DFT results

crystal	symmetry	case	functional	E(−/0) - E_VBM [eV]	E_CBM - E(−/0) [eV]
Cu2HfSe3	C2/m, no. 12	N atom occupying a Se lattice site (N(Se)), atomic position 4i: 0.08, 0, 0.83	HSE06	0.04	1.23